First-principles data

spinel copper cobaltite by MACE-MPA-0 (machine-learned potential) -> cell volume per atom 9.8 Å^3/atom
In<sub>3</sub>Ga<sub>2</sub>AlP<sub>6</sub> [#8] by PBEsol -> formation energy -0.31 eV/atom
strontium titanium trioxide [#99] by revPBE+U -> calculated electronic band gap 2.31 eV [experimental value: SrTiO3 (perovskite): band gap = 3.2 eV (approximate value)]
LiGdOS [P4/nmm] by PBE -> formation energy -2.43 eV/atom
L12 TiPd<sub>3</sub>, at the lattice parameters of TiZn<sub>3</sub> by PBE -> avg. NN distance r<sub>NN</sub> 2.774 Å, average of the 12 shortest interatomic distances from the Pd site 2.774 Å
BeBrCl [#46], uniaxial strain ∥ [001]: +1% by revPBE+D3(BJ) -> calculated minimum direct band gap 6.015 eV
Mn<sub>3</sub>Ir [#194] by r2SCAN -> average DOS within approximately ±0.2 eV of the Fermi level 1.072 states/eV per atom
lutetium orthoaluminate [#8] by PBE0@PBE -> calculated minimum direct band gap 6.422 eV
Mg<sub>2</sub>CdZnO<sub>4</sub> [#99], +1.6% axial strain along [110] at fixed cross-section by PW91 -> energy difference ΔE with respect to the unstrained lattice 1.938 meV/atom, σ (uniaxial, tension positive) 3.655 GPa
diantimony trisulfide [#166] by PBE+D3(BJ) (remark: doubtful: the gap is so narrow that the bands may be inverted) -> electron effective mass m* 0.17 mₑ
AlTaO4 [P2/c] by MACE-MPA-0 (machine-learned potential) -> ΔE relative to P-4m2 -185.7 meV/atom
BaSrHfTiO6 [F-43m], -2.25% biaxial strain in the (001) plane by PBEsol -> energy difference ΔE with respect to the unstrained lattice 17.63 meV/atom, average of the two in-plane principal stresses (tension taken as positive) -9.816 GPa
HoMnAl<sub>4</sub> [#63] by PBE -> formation energy -0.30 eV/atom
TaNbP<sub>2</sub> [#44], (001)-plane biaxial strain: +1.6% by SevenNet-l3i5 (machine-learned potential) (remark: without LO-TO splitting) -> highest Γ-point phonon frequency 318 cm^-1
ThPt2Ge2 [P4/nmm] by r2SCAN -> a 4.388 Å, unit-cell edge length c 9.898 Å, crystal density 13.37 g cm⁻³, avg. NN distance r<sub>NN</sub> 2.646 Å
Mn3Ni3GeP2 [P-6] by PBEsol -> average DOS within approximately ±0.2 eV of the Fermi level 0.605 states/eV per atom, spin polarisation of the electronic states near the Fermi level -65.69 %, largest atomic spin magnetic moment 2.622 μB